Calculated properties

solution-phase reaction HF + Si(OH)3(OSiF(OH)2) → SiF(OH)3 + SiF(OH)3 (solvent: water), undissociated solutes at 1 mol L⁻¹ in pure water, no explicit solvent molecules | r²SCAN-D4/SMD//B3LYP-D4 (remark: checked against only a few measurements; the continuum hydrates HF too weakly) | reaction free energy at 25 °C -34.7 kJ/mol
reaction HF + Si(NH2)(SiH3)2(NHSiH3) → SiH3(NH2) + SiF(NH2)(SiH3)2 in aqueous solution, undissociated solutes at 1 mol L⁻¹ in pure water, no explicit solvent molecules | DLPNO-CCSD(T)/CBS//B3LYP-D4 plus ωB97M-V/SMD solvation (remark: checked against only a few measurements; the continuum hydrates HF too weakly) | reaction free energy at 25 °C -71.4 kJ/mol
reaction S(O)2(OH)(OOH) + Ge(OH)(GeH3)3 → H2SO4 + Ge(OH)(GeH3)2(OGeH3) in aqueous solution, undissociated solutes at 1 mol L⁻¹ in pure water, no explicit solvent molecules | DLPNO-CCSD(T)/CBS//B3LYP-D4 plus ωB97M-V/SMD solvation (remark: checked against only a few measurements) | reaction free energy at 25 °C -388.6 kJ/mol
reaction CH3C(O)OOH + SiH2F(SiH3) → CH3COOH + SiHF(OH)(SiH3) in aqueous solution, undissociated solutes at 1 mol L⁻¹ in pure water, no explicit solvent molecules | LC-ωPBE-D3(BJ)/SMD//B3LYP-D4 (remark: checked against only a few measurements) | reaction free energy at 25 °C -443.2 kJ/mol